Calculated properties

crystal & space group & system & method & remark & result \\
\hline
K$_{2}$SnTe$_{5}$ & I4/mcm, tetragonal & - & r²SCAN+rVV10 with independent particles and HSE06's gap, where absorption reaches 1 per μm & by direct transitions alone, 0.19 eV above the indirect gap & E(α = 1 μm⁻¹) 1.23 eV \\
Hf$_{3}$Se$_{2}$S$_{7}$ & P$\bar{1}$, triclinic & - & a calculation of effective masses (r²SCAN on HSE06+D3's structure, without spin-orbit coupling) & - & direction-averaged hole mass 0.83 m_0; electron density-of-states effective mass 1.51 m_0; minimum directional electron effective mass 0.07 m_0; energy separation to the next conduction band at the CBM 0.23 eV; density of states effective mass of holes m$_{dh}$ 1.75 m_0; hole effective mass in the lightest direction 0.40 m_0 \\
Mn2ZnH & I-4m2 & - & r2SCAN & - & √⟨v_F²⟩ 6.03 10⁵ m/s; squared plasma energy (ħω_p)² of the majority spin channel less that of the minority channel 11.8 eV² \\
Li$_{5}$MgSe & P4/mmm, tetragonal & - & r2SCAN & - & V/N 19.7 Å³ per atom \\
PbMo$_{6}$S$_{8}$ Chevrel phase & - & - & r²SCAN, from the Fermi surface & - & mean plasma frequency 1.22 eV \\
K$_{3}$Au$_{3}$Sb$_{2}$ & R$\bar{3}$m, rhombohedral & - & r2SCAN & - & ρ 6.46 g/cm³; atomization energy per atom 2.79 eV atom⁻¹ \\
KAs4O6Cl & P6/mmm & start: r²SCAN & G0W0@r²SCAN & - & lowest direct QP gap from one-shot GW starting from r2SCAN 5.71 eV; offset of the smallest direct gap above the band gap in G0W0 starting from r2SCAN 0.00 eV \\
KPb$_{2}$SbTe$_{4}$ & C2/m, monoclinic & - & r²SCANh & - & ΔE$_{f}$ -0.56 eV atom⁻¹ \\